DFT results

1. NaTaBr6 (sodium tantalum bromide) (#12): HSE06+D3 (remark: doubtful) electron band mass 1.37 m₀
2. scheelite CaWO4, point defect Zr_{Ca}, doped with 12.5% zirconium: r2SCAN meta-GGA (remark: doubtful) highest spin magnetic moment among all atomic sites 0.391 Bohr magnetons
3. Pb6SSe2Te3 (#156), point defect Ga_{Pb} (site 1 of 6), substituted fraction x = 1/18: DFT-LDA (remark: doubtful: it includes the strain energy of another functional's geometry) substitution energy 1.1 eV
4. Ta-V-Fe-Co compound Ta4V4Fe3Co (#125): MACE-MPA-0 (machine-learned potential) bulk modulus B 169 GPa